Simulation summary

## Ba2LaRuO6 (R-3, No. 148), +1.5% biaxial strain parallel to (0001), zero out-of-plane strain
hybrid DFT (HSE06) results
remark: not the ground state
calculated VBM–CBM gap: 2.3 eV

## TaRhNiLi (I-4m2, No. 119), lattice parameters set to TaRhNiCu values
DFT (PBEsol) results
remark: without LO-TO splitting
highest optical phonon frequency at Γ: 528 cm-1